First-principles data

According to r2SCAN+D3(BJ)-ATM, antimony(V) sulfide (Sb2S5) in #15 (remark: doubtful: the gap is so narrow that the bands may be inverted) has a hole effective mass (harmonic mean over directions) of 0.810 m_e. At the r2SCAN level, OsGaAl intermetallic in #107 shows a lattice parameter a of 3.180 Å, a c-axis lattice parameter of 8.224 Å, a density ρ of 11.46 g cm⁻³ and a mean distance to the closest neighbouring atom of 2.618 Å. At the GAM level, GaAlCuAgTe4 in #82 shows a formation energy of -0.11 eV atom⁻¹. According to r2SCAN, Ga5PAs3Sb in #160 (uniaxial strain ∥ [11-20]: +0.75%) has a mean atomic volume of 23.5 A^3/atom. At the PBEsol level, HfLu2Au intermetallic in #123 shows a Debye temperature from elastic constants of 212.3 K. At the r2SCAN+D3(BJ) level, the potassium gold iodide K5AuI4 in #139 shows a mean atomic volume of 41.9 A^3/atom. According to r2SCAN, SrCu intermetallic in #166 (remark: without LO-TO splitting) has a highest optical phonon frequency at Γ of 174 cm-1. At the r2SCAN level, Mg3CdO4 in P-6m2 (remark: doubtful) shows a hole effective mass (harmonic mean over directions) of 1.084 m_e.